bare Pnma-NiSi(010) (shortest cell edge along b), Cl atom (in Cl4W; bonded to W, and to Si of the surface) of reacted WCl5 (split into Cl4W (on Ni and Si) and Cl (on Si)), coverage 0.89 per nm² by r²SCAN+rVV10 (remark: the thin slab distorts; the surface is metastable, as it has a lower form; other products may be lower) → bond length Cl-W 2.61 Å, bond length Cl-Si (to the surface) 2.23 Å, height above the adsorbate-free surface's top heavy atom 2.1 Å
α-cristobalite SiO2(101) surface with 4.9 single silanol groups per nm², Cl atom (bonded to W; one of 2 alike) of intact adsorbed WO2Cl2, coverage 0.61 per nm² by r²SCAN+rVV10 → bond length Cl-W 2.26 Å, height above the adsorbate-free surface's top heavy atom 1.1 Å